{"formula": "monoclinic HfO2", "sg": "P21/c", "case": "Nb on Hf's site next to interstitial N, in its lowest form at each charge", "xc": "HSE", "remark": "the pair may not be bound; the supercell may bias an open shell's anisotropy; not checked against measurements", "formation energy change ΔE_form at the VBM for defect charge +3 and a -1.5% hydrostatic change in cell volume [meV]": 14, "formation energy change ΔE_form at the VBM for defect charge +3 and a +1.5% hydrostatic change in cell volume [meV]": -61, "formation energy at -2% (001) biaxial strain relative to the unstrained crystal, charge state +3, Fermi level at the valence band maximum [meV]": -80, "formation energy at +2% (001) biaxial strain relative to the unstrained crystal, charge state +3, Fermi level at the valence band maximum [meV]": -88, "ΔEf (q = +3, EF = E_VBM) at -1% strain under uniaxial stress along [100] [meV]": -70, "ΔEf (q = +3, EF = E_VBM) at +1% strain under uniaxial stress along [100] [meV]": 62}
{"formula": "hexagonal GaN", "case": "defect pair of substitutional aluminum on the gallium site and the nitrogen self-interstitial, ground-state configuration in each charge state", "xc": "HSE", "remark": "not checked against measurements", "formation energy change ΔE_form at the VBM for defect charge +1 and a -1.5% hydrostatic change in cell volume [meV]": 204, "formation energy change ΔE_form at the VBM for defect charge +1 and a +1.5% hydrostatic change in cell volume [meV]": -198, "formation energy at -2% (001) biaxial strain relative to the unstrained crystal, charge state +1, Fermi level at the valence band maximum [meV]": 479, "formation energy at +2% (001) biaxial strain relative to the unstrained crystal, charge state +1, Fermi level at the valence band maximum [meV]": -340, "change in defect formation energy at -1% strain under uniaxial stress along [100] for charge state +1, most favorable orientation, Fermi level at the VBM [meV]": 76, "change in defect formation energy at +1% strain under uniaxial stress along [100] for charge state +1, most favorable orientation, Fermi level at the VBM [meV]": -67}
{"formula": "α-quartz SiO2", "sg": "P3221", "case": "Ge on Si's site next to a vacancy of Si, in its lowest form at each charge", "xc": "HSE", "remark": "depends on the cell's size; not checked against measurements", "ΔE^f (q = 0, hydrostatic, ΔV/V0 = -1.5%) [meV]": -26, "ΔE^f (q = 0, hydrostatic, ΔV/V0 = +1.5%) [meV]": 31, "strain-induced shift in formation energy under -2% in-plane biaxial strain on (001), charge state q = 0 [meV]": 153, "formation enthalpy change of the defect in charge state 0 with uniaxial loading along [100] to -1% strain, preferred orientation [meV]": -48, "formation enthalpy change of the defect in charge state 0 with uniaxial loading along [100] to +1% strain, preferred orientation [meV]": -119}
{"formula": "3C-GaP", "case": "substitutional technetium on the gallium site, ground-state configuration in each charge state", "xc": "HSE", "remark": "not checked against measurements", "formation energy change ΔE_form at the VBM for defect charge -1 and a -1.5% hydrostatic change in cell volume [meV]": -21, "formation energy change ΔE_form at the VBM for defect charge -1 and a +1.5% hydrostatic change in cell volume [meV]": 20, "formation energy relative to the unstrained crystal at -2% biaxial strain in the (001) plane, most stable orientation, defect charge -1, Fermi energy at the valence band edge [meV]": -174, "formation energy relative to the unstrained crystal at +2% biaxial strain in the (001) plane, most stable orientation, defect charge -1, Fermi energy at the valence band edge [meV]": -178, "change in defect formation energy at -1% strain under uniaxial stress along [110] for charge state -1, most favorable orientation, Fermi level at the VBM [meV]": -86}
{"formula": "corundum (Al2O3)", "case": "defect pair of substitutional silicon on the aluminum site and substitutional yttrium on the aluminum site, ground-state configuration in each charge state", "xc": "HSE", "remark": "not checked against measurements", "formation energy change ΔE_form at the VBM for defect charge -1 and a -1.5% hydrostatic change in cell volume [meV]": 575, "formation energy change ΔE_form at the VBM for defect charge -1 and a +1.5% hydrostatic change in cell volume [meV]": -565, "formation energy at -2% (001) biaxial strain relative to the unstrained crystal, charge state -1, Fermi level at the valence band maximum [meV]": 1228, "formation energy at +2% (001) biaxial strain relative to the unstrained crystal, charge state -1, Fermi level at the valence band maximum [meV]": -1410, "ΔEf (q = -1, EF = E_VBM) at -1% strain under uniaxial stress along [100] [meV]": 210, "ΔEf (q = -1, EF = E_VBM) at +1% strain under uniaxial stress along [100] [meV]": -252}
{"formula": "4H-SiC", "sg": "P63mc", "case": "S on C's site next to interstitial N, in its lowest form at each charge", "xc": "HSE", "remark": "not checked against measurements", "formation energy change ΔE_form at the VBM for defect charge -1 and a -1.5% hydrostatic change in cell volume [meV]": 456, "formation energy change ΔE_form at the VBM for defect charge -1 and a +1.5% hydrostatic change in cell volume [meV]": -446, "formation energy at -2% (001) biaxial strain relative to the unstrained crystal, charge state -1, Fermi level at the valence band maximum [meV]": 901, "formation energy at +2% (001) biaxial strain relative to the unstrained crystal, charge state -1, Fermi level at the valence band maximum [meV]": -1128, "change in defect formation energy at -1% strain under uniaxial stress along [100] for charge state -1, most favorable orientation, Fermi level at the VBM [meV]": 114, "change in defect formation energy at +1% strain under uniaxial stress along [100] for charge state -1, most favorable orientation, Fermi level at the VBM [meV]": -249}
{"formula": "hexagonal La2O3", "sg": "P-3m1", "case": "Zr on La's site next to interstitial O, in its lowest form at each charge", "xc": "HSE", "remark": "not checked against measurements", "formation energy change ΔE_form at the VBM for defect charge -1 and a -1.5% hydrostatic change in cell volume [meV]": 84, "formation energy change ΔE_form at the VBM for defect charge -1 and a +1.5% hydrostatic change in cell volume [meV]": -84, "formation energy at -2% (001) biaxial strain relative to the unstrained crystal, charge state -1, Fermi level at the valence band maximum [meV]": -204, "formation energy at +2% (001) biaxial strain relative to the unstrained crystal, charge state -1, Fermi level at the valence band maximum [meV]": 45, "change in defect formation energy at -1% strain under uniaxial stress along [100] for charge state -1, most favorable orientation, Fermi level at the VBM [meV]": -54, "change in defect formation energy at +1% strain under uniaxial stress along [100] for charge state -1, most favorable orientation, Fermi level at the VBM [meV]": -9}
{"formula": "ZB InP", "case": "defect pair of substitutional cadmium on the indium site and substitutional selenium on the phosphorus site, ground-state configuration in each charge state", "xc": "HSE", "ΔE^f (q = 0, hydrostatic, ΔV/V0 = -1.5%) [meV]": 44, "ΔE^f (q = 0, hydrostatic, ΔV/V0 = +1.5%) [meV]": -44, "formation energy relative to the unstrained crystal at -2% biaxial strain in the (001) plane, most stable orientation, defect charge 0 [meV]": 47, "formation energy relative to the unstrained crystal at +2% biaxial strain in the (001) plane, most stable orientation, defect charge 0 [meV]": -62, "formation enthalpy change of the defect in charge state 0 with uniaxial loading along [110] to -1% strain, preferred orientation [meV]": 11, "formation enthalpy change of the defect in charge state 0 with uniaxial loading along [110] to +1% strain, preferred orientation [meV]": -16}